Calculated properties

1. Mn1 Te1 in Fm-3m: r²SCAN bulk elastic modulus 53 GPa; vs lab value: Mn1 Te1 (P63/mmc): bulk modulus 54 GPa